Hf4TiN5 [I4/m] | r2SCAN | volume 11.3 Å³/atom
Mo2SbAs3Te4 [P3m1] | HSE06+D3 | volume 23.4 Å³/atom
MgBeCl4 [Cmcm] | r²SCAN+rVV10 | volume 20.4 Å³/atom
SmEr3S6 [P21/m] | r2SCAN | volume 22.9 Å³/atom